First-principles data

With DFT (r2SCAN), we obtain for the (001) face of Pb₃SSe₂ [Immm, orthorhombic] (19.2 Å slab) an electron affinity χ of 4.1 eV. With r²SCAN+SOC, we obtain for the (0001) face of Bi₂Sn₃ [P-3m1, trigonal] (21.0 Å slab) an electron work function of 4.0 eV. Calculations on AlIn₂Sc₂N₅ [R3m, rhombohedral] with DFT (PBE) (remark: doubtful: it includes the strain energy of another functional's geometry) yield a formation energy of -0.8 eV per atom. Calculations on ZrTiN2 [Pmmn] with revPBE (remark: doubtful: it includes the strain energy of another functional's geometry) yield a formation energy of -1.7 eV per atom. Calculations on the (10-10) surface of C14 Mg2Y [P63/mmc] (5.2 Å film) with DFT (PBEsol) yield a density of states within about 0.2 eV of the Fermi energy of 1.345 states/eV per atom. Calculations on a sheet of ScSbSe2Te [R3m] (1 layer) with PET-OMat-S+D3(BJ) (machine-learned potential) yield an energy of cleavage of 0.5 J m⁻². Calculations on the (110) face of CdCa₃O₄ [P4/mmm, tetragonal] (7.1 Å slab) with DFT (r2SCAN) yield an ionization potential of 4.3 eV. With vdW-DF, we obtain for the (001) face of silver (Ag) (10.1 Å slab) a density of states within about 0.2 eV of the Fermi energy of 0.271 states/eV per atom.